r2SCAN run on HfZrZn4 (F-43m), Y substituting for Hf, 1 in 4 finished: density of states within about 0.4 eV of the Fermi level = 0.880 states/eV per atom
BEEF-vdW run on Ni5Ga3 (Cmmm) finished: density of states within about 0.4 eV of the Fermi level = 0.463 states/eV per atom
vdW-DF3-opt1 run on monoclinic Hf₂Mo₃Ge₄ (P2₁/c, monoclinic), Ge-site As (next to 1 Ge, 3 Hf and 5 Mo), site fraction 1/16 finished: density of states within about 0.4 eV of the Fermi level = 0.643 states/eV per atom
LDA run on tetragonal LaYAgAl (P4mm, tetragonal), Al-site In, site fraction 1/8 finished: density of states within about 0.4 eV of the Fermi level = 0.752 states/eV per atom
r2SCAN+D3(BJ)+SOC run on orthorhombic Rh₂AgZn₃ (Cmmm, orthorhombic), neutral Ag on the Zn site (14-fold site), 24-atom simulation cell finished: density of states within about 0.4 eV of the Fermi level = 0.228 states/eV per atom
TM run on CaIrCoSi2 (I-4m2), neutral O interstitial, 25-atom cell finished: density of states within about 0.4 eV of the Fermi level = 0.378 states/eV per atom
r2SCAN run on CaMo2Ge2C (P4/mmm), B substituting for C, 1 in 4 finished: density of states within about 0.4 eV of the Fermi level = 0.426 states/eV per atom
r2SCAN run on orthorhombic HfWSi (Pnma, orthorhombic) finished: density of states within about 0.4 eV of the Fermi level = 0.370 states/eV per atom
r2SCAN run on hexagonal In₇Sn₃ (P6₃mc, hexagonal), In-site Mg (6-fold site), site fraction 1/28 finished: density of states within about 0.4 eV of the Fermi level = 0.448 states/eV per atom
PBEsol run on tetragonal Fe₆Co₂PtNi (P4mm, tetragonal), Fe-site Al (next to 8 Fe), Al doping level: 3.33% finished: density of states within about 0.4 eV of the Fermi level = 0.887 states/eV per atom, spin polarisation near the Fermi level = -48.69 %, net spin moment of the cell = 98.76 μB, largest spin moment on one atom = 2.883 μB
HISS run on Au2Ag3In2 (C2/m), Pd substituting for Ag (next to 5 Ag, 4 Au and 3 In), 1 in 12 finished: density of states within about 0.4 eV of the Fermi level = 0.218 states/eV per atom
PBEsol run on face-centered cubic Ni, substitutional W atom, W doping level: 3.7% finished: density of states within about 0.4 eV of the Fermi level = 1.454 states/eV per atom, spin polarisation near the Fermi level = -48.19 %, net spin moment of the cell = 11.82 μB, largest spin moment on one atom = 0.615 μB